DFT results

Calculations on ordered Cd$_{0.75}$Zn$_{0.25}$Se$_{0.5}$Te$_{0.5}$ (P3m1) with SevenNet-0 (machine-learned potential) yield a bulk modulus B of 39 GPa.
Calculations on KBiRu$_2$O$_6$ (P4/mmm) with MACE-MPA-0 (machine-learned potential) yield a bulk modulus B of 160 GPa.